Relaxed structures from a DFT study of P on Zn's site in MgZnSe2 (P-4m2)

They can include metastable forms and reference structures, such as a clean host or a free molecule. Learned potentials proposed many of the starting structures, and made any amorphous part.

A periodic cell (Mg12PSe24Zn11, charge +3), relaxed in r2SCAN+rVV10:
48
Lattice="-4.0806 -8.1612 -5.8158 4.0806 -8.1612 5.8158 -8.1612 4.0806 5.8158" pbc="T T T"
P -2.052 -6.127 -2.915
Zn -6.285 -6.099 -2.714
Se -2.057 -8.001 -1.683
Se -2.055 -4.256 -1.669
Se -6.123 -8.194 -1.551
Se -2.023 -12.232 -1.494
Se -6.14 -4.018 -1.494
Mg -4.095 -12.213 -0.01
Mg -4.167 -8.106 0.028
Mg -8.22 -4.13 -0.032
Mg -4.161 -4.151 0.055
Se -4.047 -10.164 1.476
Se -0.043 -10.162 1.527
Se -8.141 -6.118 1.511
Se -4.099 -2.068 1.495
Se -0.062 -2.084 1.48
Se -4.063 -6.134 1.57
Se -0.015 -6.127 1.604
Se 0.144 -14.281 1.657
Se -8.327 -2.024 1.673
Zn -10.219 -6.351 2.695
Zn -6.107 -10.184 2.821
Zn -2.087 -10.148 2.917
Zn -6.112 -6.142 2.91
Zn -2.084 -2.092 2.913
Zn -2.054 -6.138 2.987
Zn -5.936 -2.054 3.092
Se -6.097 -12.211 4.224
Se -6.127 -8.184 4.253
Se 2.059 -8.161 4.335
Se -6.137 -4.116 4.303
Se -2.051 -4.083 4.303
Se -6.111 0.029 4.278
Se -2.059 -8.184 4.354
Mg -0.004 -8.161 5.833
Mg -8.107 -8.064 5.778
Mg -4.141 -8.076 5.775
Mg -4.074 -4.072 5.824
Mg -8.091 -0.095 5.841
Mg -4.068 -0.019 5.816
Mg -8.08 3.993 5.752
Mg -8.114 -4.008 5.861
Se 0.066 -6.103 7.319
Se -4.095 -2.039 7.338
Se -4.037 -6.119 7.354
Zn -6.107 -5.905 8.546
Zn -1.97 -6.101 8.701
Zn -6.09 -2.037 8.739

A periodic cell (Mg12PSe24Zn11, charge +1), relaxed in r2SCAN+rVV10:
48
Lattice="-4.0806 -8.1612 -5.8158 4.0806 -8.1612 5.8158 -8.1612 4.0806 5.8158" pbc="T T T"
Zn -6.155 -6.115 -2.804
P -2.006 -6.115 -2.796
Se -2.005 -12.319 -1.47
Se -2.06 -8.358 -1.541
Se -6.106 -8.185 -1.518
Se -6.11 -4.056 -1.49
Se -2.048 -3.895 -1.542
Mg -4.075 -12.24 0.008
Mg -4.093 -8.195 0.03
Mg -12.182 -4.121 0.02
Mg -8.179 -4.127 -0.005
Mg -4.08 -4.068 0.035
Mg 0.005 -4.078 0.015
Se -4.069 -10.219 1.545
Se 0.012 -10.19 1.549
Se -8.145 -6.15 1.514
Se -4.042 -6.132 1.51
Se 0.01 -6.135 1.507
Se 0 -2.059 1.548
Se -8.193 -2.027 1.532
Se -4.102 -2.031 1.543
Se 0.104 -14.274 1.601
Zn -6.124 -10.21 2.894
Zn -2.036 -10.186 2.921
Zn -10.179 -6.293 2.876
Zn -6.092 -6.132 2.876
Zn -2.013 -6.131 2.913
Zn -2.048 -2.062 2.912
Zn -6.095 -2.044 2.978
Se -6.108 -12.241 4.285
Se -6.104 -8.165 4.268
Se -2.026 -8.161 4.315
Se -6.132 -4.105 4.282
Se -2.024 -4.092 4.29
Se -6.135 0.012 4.294
Se 2.075 -8.095 4.354
Mg 0.01 -8.155 5.837
Mg -8.098 -8.117 5.82
Mg -4.09 -8.098 5.79
Mg -8.16 -4.101 5.815
Mg -4.071 -4.072 5.792
Mg -4.079 -0.02 5.803
Se -4.05 -6.095 7.339
Se -4.073 -2.048 7.326
Se 0.049 -6.115 7.356
Zn -2.01 -6.115 8.718
Zn -6.093 -5.95 8.688
Zn -6.102 -2.048 8.706

A periodic cell (Mg12PSe24Zn11, charge -1), relaxed in r2SCAN+rVV10:
48
Lattice="-4.0806 -8.1612 -5.8158 4.0806 -8.1612 5.8158 -8.1612 4.0806 5.8158" pbc="T T T"
Mg -4.143 -8.123 -5.723
Zn -6.135 -6.103 -2.993
Se -6.108 -8.179 -1.583
Se -2.04 -12.279 -1.513
Se -2.081 -8.512 -1.513
Se -6.19 -4.057 -1.531
Se -2.108 -3.761 -1.515
Mg -4.08 -12.236 0.003
Mg -8.099 -8.183 -0.014
Mg -4.098 -8.196 -0.034
Mg -8.195 -4.082 0.048
Mg -4.126 -4.07 -0.04
Mg -0.039 -12.256 0.08
Se -0.052 -10.07 1.43
Se 0.043 -2.178 1.382
Se -4.12 -10.202 1.545
Se -8.1 -6.156 1.52
Se -4.05 -6.134 1.484
Se -3.975 -2.035 1.491
Se -0.046 -14.264 1.553
Se -0.001 -6.135 1.593
Se -8.01 -2.056 1.643
Zn 1.931 -10.021 2.814
Zn -10.221 -6.301 2.774
Zn -1.904 -2.058 2.841
Zn -2.032 -10.18 2.881
Zn -6.068 -6.155 2.923
Zn -2.045 -6.136 2.936
Zn 2.045 -6.116 2.943
Zn -5.919 -2.046 2.926
Zn -6.129 -10.217 2.956
P -9.509 -2.057 3.582
Se -6.135 -8.172 4.339
Se -2.102 -8.172 4.334
Se 2.012 -8.105 4.314
Se -6.038 -4.101 4.282
Se -2.024 -4.07 4.279
Se -6.058 -0.011 4.299
Se -6.165 -12.234 4.36
Mg -8.201 -3.874 5.633
Mg -8.222 -0.239 5.628
Mg -0.031 -8.132 5.821
Mg -4.035 -4.077 5.836
Mg -4.127 -8.168 5.903
Se -4.104 -6.095 7.372
Se -0.09 -6.101 7.356
Se -4.075 -2.039 7.361
Zn -2.081 -6.105 8.784

A periodic cell (Mg12PSe24Zn11, charge -3), relaxed in r2SCAN+rVV10 with forces of up to 0.14 eV/Å left:
48
Lattice="-4.0806 -8.1612 -5.8158 4.0806 -8.1612 5.8158 -8.1612 4.0806 5.8158" pbc="T T T"
Mg -4.117 -8.132 -5.741
Zn -6.316 -6.115 -2.89
Zn -1.937 -10.166 -2.71
Se -2.012 -8.12 -1.48
Se -6.339 -4.092 -1.505
Se -2.144 -4.059 -1.457
Se -1.876 -12.271 -1.409
Se -6.162 -8.144 -1.415
Mg -3.985 -12.298 0.01
Mg -0.059 -8.217 0.041
Mg -4.014 -8.128 -0.019
Mg -4.193 -3.957 -0.036
Mg -0.163 -4.04 0.038
Mg -8.19 -8.058 0.105
Mg -8.506 -3.786 0.059
Se -7.124 -1.914 1.243
P -9.561 -1.928 1.346
Se -4.13 -10.217 1.482
Se 0.023 -6.116 1.543
Se -4.087 -6.03 1.47
Se -8.215 -5.942 1.484
Se -0.257 -14.381 1.627
Se -0.017 -10.267 1.556
Se 0.136 -2.047 1.606
Se -3.864 -2.026 1.656
Zn -6.158 -5.968 2.772
Zn -6.183 -10.209 2.866
Zn -2.091 -10.245 2.904
Zn -2.047 -6.1 2.864
Zn 1.975 -10.237 3.038
Zn 2.021 -6.106 3.007
Zn -1.852 -1.99 2.987
Zn -5.847 -1.984 3.207
Se -6.196 -8.046 4.027
Se -6.308 -12.302 4.143
Se -2.166 -8.127 4.202
Se -1.978 -4.09 4.33
Se 1.943 -8.156 4.358
Se -6.093 -4.1 4.389
Se -6.167 0.085 4.438
Mg -4.356 -8.299 5.776
Mg -0.183 -8.255 5.834
Mg -4.034 -4.134 5.859
Mg -7.798 -8.37 6.011
Se -4.231 -6.2 7.294
Se -0.174 -6.187 7.322
Se -4.163 -2.039 7.307
Zn -2.224 -6.196 8.655

A periodic cell (Mg12PSe24Zn11, charge -2, net moment 1 μB), relaxed in r2SCAN+rVV10 with forces of up to 0.12 eV/Å left:
48
Lattice="-4.0806 -8.1612 -5.8158 4.0806 -8.1612 5.8158 -8.1612 4.0806 5.8158" pbc="T T T"
Zn -6.066 -6.113 -3.036
Se -6.075 -8.166 -1.613
Se -6.105 -4.083 -1.583
Se -2.077 -3.749 -1.562
Se -1.984 -12.293 -1.5
Se -2.067 -8.835 -1.428
P -2.065 -6.374 -1.276
Mg -4.002 -7.899 -0.11
Mg -0.126 -7.919 -0.112
Mg -4.025 -4.203 -0.077
Mg -4.042 -12.139 0.014
Mg -8.1 -4.012 0.008
Mg 0.016 -12.262 0.12
Mg -12.181 -4.042 0.068
Se -8.085 -6.166 1.436
Se 0.013 -2.186 1.356
Se -4.083 -10.068 1.512
Se 0.009 -10.059 1.452
Se -4.035 -2.087 1.471
Se 0.078 -14.294 1.575
Se -8.199 -2.071 1.569
Se -4.133 -6.069 1.688
Se 0.068 -6.097 1.668
Zn -10.195 -6.402 2.64
Zn -1.965 -2.052 2.815
Zn -6.122 -2.045 2.761
Zn -6.069 -10.175 2.924
Zn -2.005 -10.177 2.868
Zn -6.18 -6.105 3.026
Zn -2.021 -6.103 2.964
Se -6.101 -0.029 4.245
Se -6.084 -12.236 4.289
Se -2.031 -8.161 4.317
Se 2.105 -8.137 4.329
Se -6.15 -4.013 4.311
Se -2.006 -4.028 4.304
Se -6.128 -8.161 4.356
Mg -8.255 -0.252 5.635
Mg -4.025 -0.039 5.724
Mg 0.03 -8.173 5.812
Mg -4.079 -4.042 5.784
Mg -4.063 -8.245 5.882
Se -4.046 -6.087 7.283
Se -0.021 -6.086 7.3
Se -4.045 -2.022 7.342
Zn -6.125 -5.939 8.599
Zn -2.041 -6.113 8.729
Zn -6.046 -2.057 8.802

A periodic cell (Mg12PSe24Zn11, net moment 1 μB), relaxed in r2SCAN+rVV10 with forces of up to 0.12 eV/Å left:
48
Lattice="-4.0806 -8.1612 -5.8158 4.0806 -8.1612 5.8158 -8.1612 4.0806 5.8158" pbc="T T T"
Zn -6.064 -6.105 -2.995
Se -2.049 -8.378 -1.564
Se -6.115 -8.163 -1.573
Se -2.068 -3.875 -1.553
Se -2.049 -12.275 -1.504
Se -6.174 -4.073 -1.525
Mg -4.105 -8.182 -0.029
Mg -8.218 -4.132 -0.006
Mg -4.122 -4.091 -0.03
Mg -0.045 -16.222 0.087
Mg -0.034 -12.318 0.081
Se 0.009 -2.076 1.447
Se -4.103 -10.198 1.526
Se -0.049 -10.165 1.484
Se -8.128 -6.16 1.507
Se -4.066 -6.137 1.49
Se -0.015 -6.13 1.531
Se -4.017 -2.047 1.486
Se 0.113 -14.267 1.646
Se -8.082 -2.057 1.579
Zn 1.98 -10.029 2.828
Zn -10.21 -6.292 2.797
Zn -6.134 -10.206 2.92
Zn -2.06 -10.189 2.912
Zn -6.092 -6.154 2.908
Zn -2.047 -6.138 2.915
Zn 2.026 -6.117 2.913
Zn -5.976 -2.053 2.93
Zn -1.98 -2.052 2.884
P -9.367 -2.048 3.605
Se -6.184 -12.23 4.322
Se -6.168 -8.172 4.314
Se -2.1 -8.167 4.326
Se 2.014 -8.112 4.322
Se -6.095 -4.104 4.277
Se -2.041 -4.082 4.276
Se -6.103 -0.009 4.285
Mg -4.152 -8.12 5.845
Mg -0.038 -8.134 5.823
Mg -4.065 -4.073 5.814
Mg -0.018 -4.082 5.821
Mg -8.168 -4.044 5.763
Mg -8.18 -0.059 5.76
Mg -4.048 -0.028 5.786
Se -4.093 -2.041 7.341
Se -4.09 -6.092 7.359
Se -0.027 -6.108 7.356
Zn -2.044 -6.104 8.754

A periodic cell (Mg12PSe24Zn11, charge +2, net moment 1 μB), relaxed in r2SCAN+rVV10 with forces of up to 0.11 eV/Å left:
48
Lattice="-4.0806 -8.1612 -5.8158 4.0806 -8.1612 5.8158 -8.1612 4.0806 5.8158" pbc="T T T"
P -2.043 -6.119 -2.893
Zn -6.214 -6.11 -2.792
Se -2.055 -8.158 -1.614
Se -2.051 -4.081 -1.597
Se -2.034 -12.25 -1.498
Se -6.123 -8.186 -1.539
Se -6.128 -4.04 -1.508
Mg -4.136 -8.14 0.021
Mg -8.195 -4.127 -0.025
Mg -4.128 -4.115 0.036
Se -4.068 -10.187 1.501
Se -0.026 -10.181 1.526
Se -8.139 -6.127 1.513
Se -4.063 -6.131 1.541
Se -4.099 -2.05 1.506
Se -0.032 -2.06 1.507
Se 0.056 -14.282 1.586
Se -0.009 -6.127 1.557
Se -8.223 -2.032 1.591
Zn -10.198 -6.261 2.792
Zn -6.12 -10.191 2.86
Zn -2.068 -10.166 2.91
Zn -6.106 -6.138 2.904
Zn -2.041 -6.128 2.947
Zn -2.066 -2.074 2.907
Zn -6.026 -2.053 3.019
Se -6.107 -12.221 4.257
Se -6.12 -8.175 4.27
Se -2.051 -8.17 4.327
Se 2.046 -8.144 4.328
Se -6.131 -4.11 4.297
Se -2.049 -4.083 4.296
Se -6.12 0.017 4.285
Mg -0.009 -8.156 5.828
Mg -8.126 -8.096 5.786
Mg -4.115 -8.094 5.789
Mg -4.078 -4.071 5.818
Mg -0.015 -4.064 5.811
Mg -8.133 -4.047 5.839
Mg -8.119 -0.045 5.836
Mg -4.077 -0.016 5.813
Mg -8.114 4.021 5.775
Se -4.053 -6.111 7.349
Se 0.036 -6.108 7.331
Se -4.09 -2.04 7.336
Zn -6.113 -5.978 8.626
Zn -2.004 -6.107 8.716
Zn -6.106 -2.038 8.725

A periodic cell (Mg12PSe24Zn11, charge -1), relaxed in r2SCAN+rVV10 with forces of up to 0.12 eV/Å left:
48
Lattice="-4.0806 -8.1612 -5.8158 4.0806 -8.1612 5.8158 -8.1612 4.0806 5.8158" pbc="T T T"
Zn -2.02 -10.202 -2.781
Zn -6.262 -6.187 -2.836
Se -2.063 -8.164 -1.563
Se -2.055 -3.899 -1.59
Se -1.988 -12.246 -1.455
Se -6.138 -8.218 -1.471
Se -6.157 -4.109 -1.529
Mg -0.093 -8.187 -0.051
Mg -4.043 -12.279 0.033
Mg -4.011 -8.227 -0.025
Mg -8.164 -4.116 0.03
Mg -4.096 -4.127 -0.039
Mg -0.026 -4.134 -0.015
Mg -8.168 -8.187 0.052
Mg -0.062 -0.029 0.056
Se -0.268 -14.292 1.498
Se -0.023 -6.151 1.53
Se -8.167 -6.145 1.543
Se -4.065 -6.149 1.495
Se -7.787 -2.088 1.453
Se -3.965 -2.093 1.517
Se 0.054 -2.101 1.524
Se -4.132 -10.238 1.553
Se -0.065 -10.136 1.588
P -10.165 -1.308 2.274
Zn -6.171 -10.224 2.918
Zn 1.977 -9.986 2.931
Zn -2.051 -6.168 2.934
Zn -6.103 -6.12 2.868
Zn 2.005 -6.061 2.946
Zn -1.95 -2.063 2.914
Zn -2.113 -10.159 2.97
Zn -5.929 -2.107 2.989
Se -6.169 -8.16 4.235
Se -6.097 -4.138 4.34
Se -2.002 -4.105 4.304
Se -6.112 -0.036 4.323
Se -6.164 -12.228 4.365
Se -2.212 -8.142 4.375
Se 1.948 -8.05 4.38
Mg -4.043 -4.102 5.823
Mg -0.143 -8.185 5.851
Mg -8.058 -8.147 5.946
Mg -4.368 -8.186 6.028
Se -0.114 -6.15 7.391
Se -4.121 -6.062 7.416
Se -4.127 -2.076 7.359
Zn -2.103 -6.12 8.803

A periodic cell (Mg12PSe24Zn11, charge -2, net moment 1 μB), relaxed in r2SCAN+rVV10 with forces of up to 0.12 eV/Å left:
48
Lattice="-4.0806 -8.1612 -5.8158 4.0806 -8.1612 5.8158 -8.1612 4.0806 5.8158" pbc="T T T"
Zn -6.094 -6.078 -3.032
Se -6.129 -8.136 -1.612
Se -6.147 -4.047 -1.578
Se -2.102 -3.939 -1.569
Se -2.028 -12.405 -1.535
Se -2.12 -9.09 -1.297
P -2.108 -6.666 -1.319
Mg -0.146 -7.956 -0.155
Mg -4.06 -7.912 -0.117
Mg -0.091 -4.183 -0.128
Mg -4.083 -4.078 -0.055
Mg -4.062 -12.09 -0.007
Mg -8.145 -4.004 0.004
Mg 0.005 -16.239 0.061
Mg -0.036 -12.238 0.093
Se -8.115 -6.161 1.428
Se -0.02 -2.114 1.395
Se -0.007 -10.069 1.48
Se -4.143 -10.048 1.534
Se -4.078 -2.008 1.482
Se 0.039 -14.26 1.569
Se 0.014 -6.086 1.593
Se -4.153 -6.025 1.632
Se -8.237 -2.059 1.555
Zn -10.2 -6.468 2.635
Zn -6.179 -2.028 2.767
Zn -2.016 -2.019 2.837
Zn -6.126 -10.174 2.936
Zn -2.043 -10.149 2.86
Zn 1.994 -10.149 2.863
Zn 2.051 -6.234 2.922
Zn -2.054 -6.076 2.924
Zn -6.181 -6.1 2.989
Se -6.134 -0.004 4.244
Se -6.136 -12.226 4.3
Se 2.054 -8.192 4.323
Se -6.163 -8.142 4.342
Se -2.068 -8.12 4.298
Se -6.161 -4.016 4.286
Se -2.036 -4.012 4.289
Mg -4.069 -0.04 5.73
Mg -0.015 -8.104 5.805
Mg -4.105 -4.069 5.784
Mg -4.095 -8.23 5.869
Se -4.089 -6.099 7.307
Se -0.048 -6.032 7.301
Se -4.083 -2.041 7.325
Zn -2.066 -6.092 8.72

A periodic cell (Mg12PSe24Zn11, charge -2, net moment 1 μB), relaxed in r2SCAN+rVV10 with forces of up to 0.10 eV/Å left:
48
Lattice="-4.0806 -8.1612 -5.8158 4.0806 -8.1612 5.8158 -8.1612 4.0806 5.8158" pbc="T T T"
Zn -6.069 -6.138 -3.087
Se -2.118 -8.345 -1.596
Se -6.12 -8.184 -1.645
Se -6.106 -4.106 -1.639
Se -1.995 -12.187 -1.528
P -2.036 -5.65 -1.355
Se -2.035 -3.219 -1.423
Mg -0.119 -7.964 -0.167
Mg -3.986 -4.313 -0.206
Mg -4.085 -8.127 -0.078
Mg 0.02 -12.293 0.047
Mg -12.203 -4.058 0.017
Mg -8.097 -3.992 -0.031
Se -0.025 -10.076 1.349
Se -8.122 -6.115 1.435
Se -4.067 -2.161 1.422
Se 0.06 -2.148 1.391
Se 0.07 -14.295 1.521
Se -4.078 -10.195 1.479
Se -8.215 -2.032 1.51
Se -4.128 -6.167 1.587
Se 0.062 -6.103 1.579
Zn -1.989 -2.058 2.744
Zn -6.136 -2.031 2.706
Zn -1.991 -10.201 2.836
Zn -10.195 -6.176 2.785
Zn -6.1 -10.198 2.873
Zn -6.164 -6.116 2.939
Zn -2.026 -6.127 2.877
Se -6.092 -12.241 4.246
Se -2.017 -8.179 4.248
Se 2.108 -8.009 4.229
Se -2.013 -4.056 4.221
Se -6.152 -4.023 4.239
Se -6.112 -0.009 4.183
Se -6.125 -8.175 4.284
Mg -8.234 -0.193 5.6
Mg 0.054 -8.258 5.741
Mg -4.077 -3.997 5.695
Mg -4.067 0.031 5.697
Mg -4.055 -8.231 5.802
Mg 0.012 -4.081 5.768
Se -0.022 -6.165 7.241
Se -4.021 -6.051 7.178
Se -4.053 -1.986 7.272
Zn -6.117 -5.762 8.387
Zn -2.04 -6.101 8.67
Zn -6.059 -1.918 8.725

A periodic cell (Mg12PSe24Zn11, charge -3), relaxed in r2SCAN+rVV10 with forces of up to 0.20 eV/Å left:
48
Lattice="-4.0806 -8.1612 -5.8158 4.0806 -8.1612 5.8158 -8.1612 4.0806 5.8158" pbc="T T T"
Zn -6.057 -6.122 -3.04
Se -6.047 -8.166 -1.598
Se -6.071 -4.095 -1.581
Se -2.083 -3.742 -1.624
Se -1.983 -12.302 -1.508
P -2.079 -6.526 -1.358
Se -2.087 -9.042 -1.318
Mg -0.179 -4.46 -0.242
Mg -3.92 -7.808 -0.095
Mg -0.251 -7.826 -0.09
Mg -3.942 -4.307 -0.111
Mg -4.019 -12.103 0.018
Mg -8.069 -4.013 -0.008
Mg -0.011 -12.211 0.121
Mg -12.18 -4.057 0.073
Se -0.012 -2.232 1.3
Se -8.09 -6.161 1.426
Se 0.045 -14.273 1.516
Se -4.078 -10.048 1.547
Se 0.008 -10.012 1.46
Se -8.157 -2.056 1.518
Se -4.022 -2.121 1.458
Se 0.105 -6.069 1.722
Se -4.171 -6.045 1.763
Zn -10.234 -6.357 2.601
Zn -6.105 -2.054 2.758
Zn -1.952 -2.044 2.804
Zn -6.064 -10.174 2.937
Zn -1.988 -10.171 2.884
Zn -2.011 -6.087 2.955
Zn -6.219 -6.062 3.068
Se -6.113 -0.034 4.249
Se -6.077 -12.243 4.295
Se -2.014 -8.142 4.327
Se 2.117 -8.125 4.337
Se -2.002 -4.01 4.321
Se -6.144 -8.149 4.369
Se -6.207 -3.979 4.363
Mg -4.019 -0.03 5.713
Mg 0.046 -8.187 5.824
Mg -4.095 -4.026 5.772
Mg -4.058 -8.218 5.868
Se -4.045 -6.063 7.277
Se -0.023 -6.082 7.296
Se -4.028 -2.013 7.337
Zn -6.134 -5.924 8.611
Zn -2.041 -6.121 8.724
Zn -6.013 -2.053 8.822

A periodic cell (Mg12PSe24Zn11, net moment 1 μB), relaxed in r2SCAN+rVV10:
48
Lattice="-4.0806 -8.1612 -5.8158 4.0806 -8.1612 5.8158 -8.1612 4.0806 5.8158" pbc="T T T"
Zn -6.212 -6.112 -2.861
P -2.544 -6.109 -2.446
Se -1.982 -12.329 -1.493
Se -2.032 -8.458 -1.497
Se -6.094 -8.171 -1.539
Se -6.127 -4.072 -1.509
Se -2.052 -3.804 -1.504
Mg -4.049 -12.236 0
Mg -4.066 -8.192 0.001
Mg -12.174 -4.108 0.021
Mg -4.085 -4.055 0.01
Mg -8.136 -4.03 0.072
Se -4.075 -10.218 1.544
Se 0.023 -10.181 1.543
Se -8.096 -6.155 1.499
Se -4.029 -6.127 1.495
Se 0.018 -6.135 1.485
Se 0.043 -2.066 1.529
Se -4.063 -2.028 1.546
Se -0.069 -14.263 1.56
Se -8.211 -2.032 1.603
Zn -10.128 -6.306 2.848
Zn -6.11 -10.21 2.922
Zn -2.033 -10.2 2.916
Zn -6.063 -6.138 2.896
Zn -2.006 -6.133 2.898
Zn -6.146 -2.038 2.869
Zn -2.011 -2.047 2.893
Se -6.078 -12.239 4.313
Se -6.057 -8.166 4.297
Se -2.014 -8.161 4.292
Se 2.09 -8.089 4.332
Se -6.08 -4.091 4.265
Se -1.986 -4.085 4.265
Se -6.1 -0.003 4.286
Mg 0.019 -8.171 5.82
Mg -8.08 -8.115 5.816
Mg -8.123 -4.107 5.78
Mg -4.034 -4.073 5.774
Mg -8.142 0.005 5.792
Mg -4.051 -0.021 5.79
Mg -4.033 -8.207 5.87
Se -4.04 -6.092 7.315
Se -0.022 -6.119 7.336
Se -4.046 -2.051 7.324
Zn -2.04 -6.116 8.743
Zn -6.068 -5.94 8.662
Zn -6.089 -2.051 8.687

A periodic cell (Mg24PSe48Zn23, charge +3), relaxed in r2SCAN+rVV10:
96
Lattice="0 8.1612 11.6317 8.1612 -12.2419 0 8.1612 12.2419 0" pbc="T T T"
Mg 8.166 4.104 0.022
Mg 12.254 4.107 0.02
Se 8.127 -6.104 1.514
Se 4.128 -2.029 1.522
Se 8.18 -2.037 1.527
Se 12.237 -2.035 1.527
Se 8.167 2.042 1.524
Se 12.268 2.048 1.526
Se 4.133 6.138 1.518
Se 8.188 6.135 1.545
Se 12.24 6.14 1.54
Se 8.131 10.207 1.521
Se 8.323 -10.202 1.663
Se 3.929 2.042 1.669
Zn 10.208 -5.885 2.696
Zn 10.209 9.964 2.702
Zn 6.088 -6.076 2.917
Zn 6.176 -2.066 2.912
Zn 10.208 -2.021 2.911
Zn 10.218 2.05 2.94
P 2.043 2.055 2.914
Zn 10.217 6.117 2.933
Zn 6.174 6.165 2.918
Zn 6.081 10.175 2.908
Zn 6.354 2.052 3.114
Zn 14.089 2.055 3.112
Se 2.044 0.174 4.148
Se 2.046 3.924 4.168
Se 6.126 -4.07 4.305
Se 10.209 -4.089 4.3
Se 6.136 -0.024 4.308
Se 10.207 0.006 4.292
Se 14.278 -0.025 4.305
Se 6.147 4.123 4.315
Se 10.214 4.087 4.309
Se 14.277 4.126 4.317
Se 6.134 8.173 4.304
Se 10.213 8.184 4.318
Mg 8.16 -4.084 5.82
Mg 8.192 0.002 5.841
Mg 12.22 0.001 5.84
Mg 4.097 8.16 5.817
Mg 8.16 8.179 5.837
Mg 12.262 8.177 5.842
Mg 4.164 0.056 5.879
Mg 4.174 4.027 5.883
Mg 16.24 4.027 5.893
Mg 8.197 4.112 5.862
Mg 12.228 4.112 5.865
Mg 8.082 12.296 5.879
Se 8.186 -6.135 7.326
Se 8.166 -2.046 7.336
Se 8.17 2.048 7.342
Se 12.256 2.046 7.343
Se 4.078 6.106 7.317
Se 4.092 10.196 7.334
Se 8.191 10.235 7.337
Se 12.227 10.235 7.337
Se 4.085 2.041 7.413
Se 8.177 6.152 7.366
Se 12.259 6.15 7.372
Se 8.175 14.277 7.417
Zn 6.131 -2.022 8.705
Zn 10.21 -2.035 8.68
Zn 10.214 2.079 8.702
Zn 2.055 6.087 8.705
Zn 6.129 6.125 8.714
Zn 10.218 6.14 8.747
Zn 14.301 6.126 8.737
Zn 6.124 10.218 8.707
Zn 6.173 2.043 8.757
Zn 10.209 10.217 8.755
Zn 6.088 14.28 8.761
Zn 10.213 14.283 8.811
Se 6.143 -0.016 10.138
Se 10.21 0.001 10.064
Se 2.054 4.1 10.134
Se 6.132 4.094 10.098
Se 10.214 4.085 10.105
Se 14.297 4.088 10.107
Se 2.052 8.165 10.057
Se 6.116 8.188 10.107
Se 10.21 8.181 10.118
Se 14.304 8.194 10.114
Se 6.114 12.221 10.143
Se 10.21 12.239 10.148
Mg 8.215 0.087 11.578
Mg 4.109 4.075 11.622
Mg 8.167 4.113 11.604
Mg 12.257 4.113 11.609
Mg 0.048 8.084 11.565
Mg 4.052 8.092 11.567
Mg 8.165 8.152 11.625
Mg 12.251 8.158 11.629
Mg 4.039 12.328 11.583
Mg 8.162 16.307 11.626

A periodic cell (Mg24PSe48Zn23, charge +1), relaxed in r2SCAN+rVV10:
96
Lattice="0 8.1612 11.6317 8.1612 -12.2419 0 8.1612 12.2419 0" pbc="T T T"
Mg 8.161 0.001 0.008
Mg 12.248 0.003 0.01
Mg 8.166 4.082 0.002
Mg 12.247 4.083 0.004
Mg 8.195 12.188 0.001
Se 8.156 -6.094 1.529
Se 4.084 -2.065 1.526
Se 8.162 -2.036 1.528
Se 12.245 -2.034 1.528
Se 8.154 2.044 1.536
Se 12.259 2.045 1.539
Se 4.056 2.052 1.522
Se 4.089 6.147 1.526
Se 8.166 6.112 1.532
Se 12.243 6.114 1.532
Se 8.157 10.172 1.53
Se 8.218 -10.194 1.564
Zn 6.113 -6.104 2.91
Zn 10.204 -5.966 2.866
Zn 6.13 -2.055 2.905
Zn 10.203 -2.002 2.901
Zn 10.203 2.044 2.928
Zn 6.132 6.134 2.907
Zn 10.205 6.082 2.908
Zn 10.203 10.047 2.872
Zn 6.112 10.184 2.91
P 2.051 2.048 2.978
Zn 6.167 2.043 2.971
Zn 14.223 2.041 2.998
Se 6.122 -4.079 4.3
Se 10.206 -4.014 4.311
Se 6.105 -0.01 4.289
Se 10.198 0.014 4.297
Se 14.287 -0.017 4.299
Se 6.109 4.092 4.294
Se 10.2 4.069 4.309
Se 14.287 4.098 4.302
Se 2.033 4.252 4.311
Se 10.207 8.094 4.318
Se 6.127 8.159 4.3
Se 10.192 12.065 4.314
Mg 8.158 -4.068 5.826
Mg 4.094 -0.032 5.846
Mg 8.156 0.004 5.818
Mg 12.232 0.003 5.825
Mg 8.156 4.085 5.83
Mg 12.236 4.093 5.838
Mg 8.159 8.149 5.834
Mg 4.09 8.171 5.827
Mg 12.252 8.154 5.837
Mg 4.099 4.097 5.852
Mg 16.297 4.102 5.858
Mg 8.136 12.209 5.856
Se 8.158 -2.03 7.348
Se 4.074 2.03 7.332
Se 8.155 2.038 7.342
Se 12.247 2.041 7.343
Se 8.173 14.275 7.332
Se 8.163 -6.1 7.361
Se 4.083 6.136 7.357
Se 8.161 6.117 7.361
Se 12.252 6.125 7.368
Se 4.088 10.209 7.351
Se 8.159 10.181 7.374
Se 12.252 10.187 7.372
Zn 6.135 -2.042 8.745
Zn 10.202 -2.036 8.706
Zn 6.122 2.035 8.723
Zn 10.2 2.056 8.708
Zn 2.043 6.114 8.729
Zn 6.123 6.119 8.738
Zn 10.204 6.122 8.739
Zn 14.29 6.13 8.75
Zn 6.114 10.196 8.745
Zn 10.207 10.194 8.745
Zn 6.122 14.283 8.717
Zn 10.204 14.275 8.728
Se 6.135 -0.003 10.124
Se 10.204 0.004 10.092
Se 2.041 4.074 10.103
Se 6.114 4.073 10.101
Se 10.202 4.076 10.109
Se 14.29 4.076 10.102
Se 2.042 8.171 10.1
Se 6.112 8.159 10.131
Se 10.206 8.159 10.126
Se 14.306 8.174 10.144
Se 6.124 12.245 10.114
Se 10.208 12.241 10.113
Mg 8.189 0.062 11.616
Mg 4.081 4.058 11.622
Mg 8.154 4.101 11.617
Mg 12.249 4.102 11.617
Mg 4.063 8.106 11.617
Mg 4.07 12.31 11.601
Mg 8.161 16.298 11.622
